Computed values

r²SCAN+rVV10 predicts that the reaction NH3 → NH2* + H* (dissociative adsorption) on clean Ni(111) (0.83 nm² surface cell) has a Bader charge on the reacting Ni atom in the transition state of 0.15 e, a Bader charge on the reacting N atom in the transition state of -1.06 e and a Bader charge on the reacting H atom in the transition state of 0.09 e.